{"compound": "clean (0001) surface of ruthenium", "system": "C atom (in CH3; bonded to 3 H, and to 3 Ru of the surface) of reacted Pt(MeCp)Me3 (split into C2H6Pt (on Ru), C6H7 (on Ru) and CH3 (on Ru)), coverage 0.99 per nm²", "method": "r2SCAN+rVV10", "remark": "other products may be lower", "shortest bond length C-H [Å]": 1.11, "longest bond length C-H [Å]": 1.12, "shortest bond length C-Ru (to the surface) [Å]": 2.26, "longest bond length C-Ru (to the surface) [Å]": 2.34, "height above the adsorbate-free surface's top heavy atom [Å]": 1.7}
{"compound": "am-Al2O3 with a surface OH concentration of 7.2 per nm²", "system": "C atom (in C6H19AlN3; bonded to 3 H and N; C-N 1.45 Å; one of 4 alike) of reacted Al(NMe2)3 (turned into C6H19AlN3 (with H from the slab, on Al and O)), coverage 0.90 per nm²", "method": "r2SCAN+rVV10", "remark": "one small patch, and a learned potential made the glass; the surface is metastable, as it has a lower form; other products may be lower", "shortest bond length C-H [Å]": 1.09, "longest bond length C-H [Å]": 1.11, "height above the adsorbate-free surface's top heavy atom [Å]": 2.4}
{"compound": "α-cristobalite SiO2(101) with 4.9 single silanols per nm²", "system": "C atom (in a molecule with no bond to the surface; bonded to 2 H and 2 C; one of 2 alike) of intact adsorbed BuSH, coverage 0.61 per nm²", "method": "r2SCAN+rVV10", "shortest bond length C-H [Å]": 1.09, "longest bond length C-H [Å]": 1.10, "bond length C-C [Å]": 1.53, "height above the adsorbate-free surface's top heavy atom [Å]": 2.3}
{"compound": "clean (110) surface of molybdenum", "system": "C atom (in C2H4; bonded to 2 H and C, and to 2 Mo of the surface) of the adsorbed product of the step Et* → CH2=CH2* + H* (earlier: Et is adsorbed alone), coverage 0.89 per nm²", "method": "r2SCAN+rVV10", "remark": "the product may have lower forms", "shortest bond length C-H [Å]": 1.09, "longest bond length C-H [Å]": 1.13, "bond length C-C [Å]": 1.50, "shortest bond length C-Mo (to the surface) [Å]": 2.18, "longest bond length C-Mo (to the surface) [Å]": 2.47, "height above the adsorbate-free surface's top heavy atom [Å]": 2.0}
{"compound": "bare amorphous InGaZnO4 substrate", "system": "C atom (bonded to 3 H and C) of intact adsorbed acetic acid, coverage 0.86 per nm²", "method": "r2SCAN+rVV10", "remark": "one small patch, and a learned potential made the glass; at best metastable, as a reacted form is lower", "shortest bond length C-H [Å]": 1.09, "longest bond length C-H [Å]": 1.10, "bond length C-C [Å]": 1.50, "height above the adsorbate-free surface's top heavy atom [Å]": 1.6}
{"compound": "OH-terminated m-HfO2(-111) (terminal OH: 2.3 nm⁻², bridging OH: 2.3 nm⁻²)", "system": "C atom (in C6H16HfN2; bonded to 2 H, N and C; C-N 1.49 Å, C-C 1.53 Å) of the adsorbed product of the step O-H* + O-Hf(NEtMe)3* → (O)2Hf(NEtMe)2* + HNEtMe (earlier: Hf(NEtMe)4 binds at O-H and loses NEtMe as HNEtMe), coverage 0.76 per nm²", "method": "r2SCAN+rVV10", "remark": "the product may have lower forms", "shortest bond length C-H [Å]": 1.09, "longest bond length C-H [Å]": 1.10, "height above the adsorbate-free surface's top heavy atom [Å]": 1.3}
{"compound": "β-Si3N4(0001) with 6.0 NH2 and 6.0 NH per nm²", "system": "C atom (bonded to 3 H and Al; one of 2 alike) of intact adsorbed AlMe2Cl, coverage 0.67 per nm²", "method": "r2SCAN+rVV10", "shortest bond length C-H [Å]": 1.09, "longest bond length C-H [Å]": 1.10, "bond length C-Al [Å]": 1.97, "height above the adsorbate-free surface's top heavy atom [Å]": 2.6}
{"compound": "clean RuAl(110)", "system": "C atom (bonded to 3 H and N; C-N 1.47 Å; one of 6 alike) of intact adsorbed Ti(NMe2)4, coverage 1.00 per nm²", "method": "r2SCAN+rVV10", "shortest bond length C-H [Å]": 1.08, "longest bond length C-H [Å]": 1.10, "height above the adsorbate-free surface's top heavy atom [Å]": 3.0}